DFT results

crystal; system; functional; remark; result
a-HfO2 slab with 6.7 surface OH per nm²; "reaction C2H3O2* + H2O → AcOH + OH* at a full inhibitor layer of acetic acid (bound by AcOH + OH* → C2H3O2* + H2O; 6.7 per nm²), 1.19 nm² cell, gas at 10 Pa"; transition-state theory on HSE06-D3(BJ)//r2SCAN+rVV10; "r2SCAN+rVV10 missed its lab check on layers' densities and losses; a lower path may exist; an unconfirmed saddle; one patch of a glass that a learned potential made; the top comes before the co-reactant splits; with estimated vibrations"; "Arrhenius parameter Ea for the rate constant from the adsorbed state at 250 °C 1.24 eV; log k (base 10, k in s⁻¹) for the surface reaction from the adsorbed state at 250 °C 2.7; log10 of the backward rate constant (s⁻¹) at 250 °C 10.2; decadic logarithm of the reaction probability per incident molecule at 250 °C -8.7"
bare TiN(100) slab; "(1,3-cyclohexadiene)(p-cymene)ruthenium adsorbed on a full inhibitor layer of aniline (bound by aniline → C6H6N* + ½ H2; 4.5 per nm²), 1.78 nm² cell"; transition-state theory on r2SCAN+rVV10; "not checked against measurements; with estimated vibrations"; 150 °C rate constant for desorption as the intact molecule, as log10(k/s⁻¹) 12.8
amorphous SiO2 with 4.1 OH per nm²; "reaction O-[C3H9Si]* + Mo(MeCp)(CO)2(NO) → O-Mo(CO)2(NO)* + [C3H9Si]MeCp (Mo(MeCp)(CO)2(NO) = dicarbonyl(methylcyclopentadienyl)(nitrosyl)molybdenum) at a full inhibitor layer of (dimethylamino)trimethylsilane (bound by SiMe3(NMe2) + H* → SiC3H9* + C2H7N; 2.8 per nm²), less one molecule per cell,, 1.45 nm² cell, gas at 10 Pa"; transition-state theory on r2SCAN+rVV10; "not checked against measurements; a higher saddle may lie on the way; an unconfirmed saddle; one patch of a glass that a learned potential made; the slab has a lower form; with estimated vibrations"; "lg(r_net / s⁻¹) per site, competing pathways excluded, T = 150 °C -36.1; lg(r_net / s⁻¹) per site, competing pathways excluded, T = 250 °C -29.4; lg(r_net / s⁻¹) per site, competing pathways excluded, T = 350 °C -24.9"
bare Cu(111); reaction Ta(NtBu)(NMe2)3 → Ta(NtBu)(NMe2)2* + NMe2* (Ta(NtBu)(NMe2)3 = (tert-butylimido)tris(dimethylamido)tantalum), 1.48 nm² cell, gas at 10 Pa; transition-state theory on r2SCAN+rVV10; this method missed its lab check on sticking probabilities; "log10(ν / s⁻¹) of the reaction out of the adsorbed state at 250 °C 13.4; log k (base 10, k in s⁻¹) for the surface reaction from the adsorbed state at 250 °C 7.4"
clean W(110) surface; "trimethylaluminium adsorbed on a full inhibitor layer of aniline (bound by aniline → C6H6N* + ½ H2; 2.7 per nm²), less one molecule per cell,, 1.48 nm² cell"; transition-state theory on rev-vdW-DF2//r2SCAN+rVV10; "not checked against measurements; with estimated vibrations"; "Arrhenius activation energy of molecular desorption at 250 °C 1.75 eV; 150 °C rate constant for desorption as the intact molecule, as log10(k/s⁻¹) -1.6; 250 °C rate constant for desorption as the intact molecule, as log10(k/s⁻¹) 2.4; 350 °C rate constant for desorption as the intact molecule, as log10(k/s⁻¹) 5.1"
clean Ru(0001) surface; "tris(tert-butoxy)(hydroxy)silane adsorbed on a full inhibitor layer of butanethiol (bound by BuSH → C4H9S* + ½ H2; 5.7 per nm²), 1.57 nm² cell"; rev-vdW-DF2//r2SCAN+rVV10; not checked against measurements; molecular adsorption energy (negative if bound) -0.63 eV